Formula; System; Method; Remark; Result
the reaction cyclo[C(CH2)CCHCHCH]* → cyclo[C(CH)CCHCHCH]* + H* on Si-terminated PtSi(011) (axes b < a < c) precovered with 15.8 Si per nm²; 1.58 nm² cell; rev-vdW-DF2; "this method missed its lab check on clean surfaces' barriers; the surface itself rearranges; the layer rearranges into a lower form than its reference; an adsorbed state may be short-lived; the layer rearranges into a higher form than its reference, and a lower one may exist; the search may have missed a lower arrangement of the layer"; reverse activation barrier from the separately adsorbed products 1.07 eV
CH3OH(ads) → CH2OH(ads) + H(ads) on Mo(321) at a F precoverage of 10.8 nm⁻²; 1.11 nm² cell; RPBE//rev-vdW-DF2; -; "reverse activation barrier from the separately adsorbed products 0.60 eV; energy of the transition state relative to the gas-phase reactant 1.52 eV; energy of the transition state less that on the clean surface, both relative to the gas 1.14 eV"
reaction SiI* + H* → HI* + Si* on Si-terminated TaSi2(10-12) precovered with 7.9 Si per nm²; 1.53 nm² cell; optB88-vdW//rev-vdW-DF2; "the same calculation in rev-vdW-DF2 missed its lab check on clean surfaces' barriers; the top lies below the separated reactants or products"; reverse activation barrier from the separately adsorbed products -0.02 eV
the reaction Si3H8* + Cl* → SiH3SiH2SiH2* + HCl* on Ni-terminated δ-Ni2Si(100) (axes b < a < c) precovered with 5.7 Cl per nm²; 1.05 nm² cell; optB88-vdW//rev-vdW-DF2; "the same calculation in rev-vdW-DF2 missed its lab check on clean surfaces' barriers; an adsorbed state may be short-lived; an adsorbate has partly split; the barrier may be too high, as the path starts above the reactants' lowest state; the layer rearranges into a higher form than its reference, and a lower one may exist; close to its periodic image, so may depend on the cell's size"; reverse activation barrier from the separately adsorbed products 1.66 eV
HCOOH* → CHOH* + O* on EtCp-precovered Ru(10-15) (1.8 EtCp/nm²); 1.69 nm² cell; optB88-vdW//rev-vdW-DF2; the same calculation in rev-vdW-DF2 missed its lab check on clean surfaces' barriers; reverse activation barrier from the separately adsorbed products 1.64 eV
the reaction N2O* → N2* + O* on Rh(111) precovered with 1.9 (MeCp) per nm²; 1.57 nm² cell; RPBE//rev-vdW-DF2; the top lies below the separated reactants or products; "reverse activation barrier from the separately adsorbed products 2.45 eV; energy of the transition state relative to the gas-phase reactant 0.11 eV"
SiH2Cl2* → SiHCl2* + H* on NiSi(111) (Ni/Si-terminated) with 1.3 nm⁻² of preadsorbed N,N'-diisopropylacetamidinate; 1.54 nm² cell, iPr-amd: N,N'-diisopropylacetamidinate; RPBE//rev-vdW-DF2; the saddle is mainly another motion than the bond's breaking; "reverse activation barrier from the separately adsorbed products 1.13 eV; energy of the transition state relative to the gas-phase reactant 0.83 eV"
bond-breaking step H2O2* → OOH* + hydrogen adatom on iridium (111) with a preadsorbed CO density of 7.8 nm⁻²; 1.03 nm² cell; r2SCAN+rVV10//rev-vdW-DF2; "the same calculation in rev-vdW-DF2 missed its lab check on clean surfaces' barriers; the layer rearranges into a higher form than its reference, and a lower one may exist; an adsorbed state may be short-lived"; reverse activation barrier from the separately adsorbed products 0.55 eV
SiH2Cl2* → SiHCl2* + H* step on Co/Si-terminated CoSi(100) carrying 0.6 preadsorbed 1,4-diisopropyl-1,4-diazabutadiene (iPr-dad) ligands per nm²; 1.56 nm² cell, iPr-dad: 1,4-diisopropyl-1,4-diazabutadiene; RPBE//rev-vdW-DF2; -; "reverse activation barrier from the separately adsorbed products 0.15 eV; energy of the transition state relative to the gas-phase reactant -0.47 eV"
decomposition of adsorbed Si3H8 to adsorbed SiH3SiH2SiH2 and adsorbed H on silicon-terminated Mo3Si(110) with 8.9 preadsorbed silicon atoms per square nanometer; 1.35 nm² cell; RPBE//rev-vdW-DF2; -; "reverse activation barrier from the separately adsorbed products 1.39 eV; energy of the transition state relative to the gas-phase reactant 1.08 eV"
Al(CH3)3(ads) → Al(CH3)2(ads) + CH3(ads) on the Al-terminated (100) surface of RuAl at a CO precoverage of 11.2 nm⁻²; 1.07 nm² cell; r2SCAN+rVV10//rev-vdW-DF2; "the same calculation in rev-vdW-DF2 missed its lab check on clean surfaces' barriers; the layer rearranges into a higher form than its reference, and a lower one may exist; an adsorbed state may be short-lived; the surface itself rearranges; the path may rise further; only an estimate, as no saddle converged"; reverse activation barrier from the separately adsorbed products 2.48 eV
the reaction SiN(CH3)2* → N(CH3)2* + Si* on Ru/Si-terminated CsCl-type RuSi(110) precovered with 6.2 C per nm²; 0.97 nm² cell; rev-vdW-DF2; "this method missed its lab check on clean surfaces' barriers; the surface itself rearranges; the saddle has no imaginary mode on a rigid slab; the layer rearranges into a higher form than its reference, and a lower one may exist; may include a further rebuilding of the surface; the barrier may be too low, as DFT didn't follow the whole path; the saddle is mainly another motion than the bond's breaking"; reverse activation barrier from the separately adsorbed products 1.48 eV
the reaction Si3H8* → SiH3SiHSiH3* + H* on Si-terminated MnP-type RhSi(011) (axes b < a < c) precovered with 4.4 PF3 per nm²; 1.58 nm² cell; r2SCAN+rVV10//rev-vdW-DF2; "the same calculation in rev-vdW-DF2 missed its lab check on clean surfaces' barriers; an adsorbed state may be short-lived"; reverse activation barrier from the separately adsorbed products 0.47 eV
scission of Si3H8* into SiH3SiH2* and SiH3* on Si-terminated WSi2 (112) in its tetragonal form, precovered with 4.8 CH3 per nm²; 1.24 nm² cell; RPBE//rev-vdW-DF2; "the layer rearranges into a higher form than its reference, and a lower one may exist; the barrier may be too high, as the path starts above the reactants' lowest state; DFT didn't follow the whole path"; reverse activation barrier from the separately adsorbed products 0.83 eV
surface reaction Si3H8* → SiH3SiH2SiH2* + H* on silicon-terminated NbSi2(10-12) precovered with 7.8 CH3/nm²; 1.53 nm² cell; RPBE//rev-vdW-DF2; "the surface itself rearranges; an adsorbed state may be short-lived; may include a further rebuilding of the surface; getting through the layer probably has a higher barrier"; reverse activation barrier from the separately adsorbed products 0.38 eV
elementary step CHNH* → CH* + NH* on NiAl(110) (Al/Ni termination) precovered with 5.3 Al(CH3) per nm²; 0.94 nm² cell; rev-vdW-DF2; "this method missed its lab check on clean surfaces' barriers; an adsorbed state may be short-lived"; reverse activation barrier from the separately adsorbed products 1.30 eV